[HSE06] wurtzite ZnO, Ge dopant on a Zn site, charge +2: germanium–oxygen distance for the 4 closest oxygen neighbors = 1.79 Å, longitudinal force constant ΦL(Ge–O) for the 4 O atoms nearest to Ge = 17.7 eV/Å²